First-principles data

missing nitrogen atom near the interface of Al0.5Ga0.5N coherently grown on GaN(0001), 1.6 Å into the GaN from interface 1, the Ga face, (0001), of GaN against Al0.5Ga0.5N, at a site bonded to 4 Ga by HSE06 (remark: one site in one model; this method missed its lab check) => vertical CTL from q = 0 to q = -1 with respect to the GaN VBM 3.93 eV, relaxation energy after the vertical transition from charge 0 to -1 0.76 eV, vertical CTL from q = -1 to q = 0 with respect to the GaN VBM 2.39 eV, relaxation energy after the vertical transition from charge -1 to 0 0.78 eV, configuration-coordinate difference ΔQ between the 0 and -1 charge states 3.0 amu^½ Å